Calculated properties

## triclinic MgTi₃O₄N₂ (P1)
r²SCAN results
magnetic moment: 0.00 μB per atom

## MgB4O7 (Ama2)
r2SCAN+rVV10 results
magnetic moment: 0.00 μB per atom

## Ni4Co3V9B18N18Cl32 (P3m1)
r²SCAN results
remark: the magnetic order is undecided
magnetic moment: 0.12 μB per atom

## rhombohedral HfZnP (R3̄m)
r2SCAN+rVV10 results
magnetic moment: 0.00 μB per atom

## Sr4CaTi4VN10 (P21/m)
r²SCAN results
magnetic moment: 0.00 μB per atom

## monoclinic MnSnO₄ (P2₁/c)
r2SCAN+U results
magnetic moment: 0.00 μB per atom

## hexagonal TiVS₂ (P6₃/mmc)
r²SCAN results
magnetic moment: 0.00 μB per atom

## orthorhombic AgV₂O₅ (Pna2₁)
r2SCAN+U results
remark: the magnetic order is undecided
magnetic moment: 0.12 μB per atom

## tetragonal Rb₂K₂ZrPo₄ (I4₁/acd)
r²SCAN results
magnetic moment: 0.00 μB per atom

## orthorhombic FeGaB (Cmmm)
r²SCAN results
magnetic moment: 0.00 μB per atom

## tetragonal Mg₄Ni₂GeO₈ (I4/mmm)
r2SCAN+U results
magnetic moment: 0.00 μB per atom

## orthorhombic AuHgAs (Imma)
r2SCAN+rVV10 results
magnetic moment: 0.00 μB per atom